{"compound": "alpha-quartz GeO2", "space_group": "P3121", "system": "F on O's site next to Hf on Ge's site, charge 0, spin 1/2, about C1 symmetry, nucleus: O with 1 Ge at 1.73 Å and 1 Hf at 1.93 Å, 3.39 Å from the atom with the most spin", "method": "HSE06", "remark": "this charge is never the stable one", "spin-up minus spin-down p occupation in the atom's PAW sphere [electrons]": 0.008}
{"compound": "wurtzite AlN", "space_group": "P63mc, hexagonal", "system": "Ga–Li complex (Ga(Al)–Li(Al)), charge -1, spin 1/2, about Cs symmetry, nucleus: N with 4 Al at 1.89 to 1.91 Å, 2.88 Å from the atom with the most spin, mean of 2 alike", "method": "HSE06", "spin-up minus spin-down p occupation in the atom's PAW sphere [electrons]": 0.031}
{"compound": "hexagonal BN", "system": "Si–vacancy complex (Si(B)–V(B)), at the measured lattice, charge -3, spin 1/2, about C1 symmetry, nucleus: N with 2 B at 1.43 Å and 1 Si at 1.80 Å, 1.8 Å from the atom with the most spin", "method": "HSE06", "spin-up minus spin-down p occupation in the atom's PAW sphere [electrons]": 0.027}
{"compound": "sapphire (Al2O3)", "system": "Ga–Y complex (Ga(Al)–Y(Al)), charge +1, spin 1/2, about C1 symmetry, nucleus: O with 3 Al at 1.87 to 2.00 Å, with the most spin", "method": "HSE06", "spin-up minus spin-down p occupation in the atom's PAW sphere [electrons]": 0.574}
{"compound": "alpha-quartz SiO2", "system": "B–S complex (B(Si)–S(O)), charge +2, spin 1/2, about C1 symmetry, nucleus: O with 1 S at 1.58 Å and 1 Si at 1.74 Å, 1.58 Å from the atom with the most spin", "method": "HSE06", "spin-up minus spin-down p occupation in the atom's PAW sphere [electrons]": 0.154}
{"compound": "cubic Y2O3", "system": "F–Hf complex (F(O)–Hf(Y)), charge -1, spin 1/2, on the Y site with 6 O at a mean 2.28 Å, about C1 symmetry, nucleus: O with 4 Y at 2.22 to 2.30 Å, 4.07 Å from the atom with the most spin", "method": "HSE06", "spin-up minus spin-down p occupation in the atom's PAW sphere [electrons]": 0.015}
{"compound": "monoclinic ZrO2", "space_group": "P21/c, monoclinic", "system": "Hf–N complex (Hf(Zr)–N(O)), charge +2, spin 1/2, on the O site with 3 Zr at a mean 2.09 Å, about C1 symmetry, nucleus: O with 3 Zr at 2.07 to 2.17 Å, 2.63 Å from the atom with the most spin", "method": "HSE06", "spin-up minus spin-down p occupation in the atom's PAW sphere [electrons]": 0.023}
{"compound": "cassiterite (SnO2)", "system": "In–N complex (In(Sn)–N(O)), charge +3, spin 1/2, about C1 symmetry, nucleus: N with 2 O at 1.34 to 1.36 Å and 1 In at 2.29 Å, part of the defect and with the most spin", "method": "HSE06", "spin-up minus spin-down p occupation in the atom's PAW sphere [electrons]": 0.438}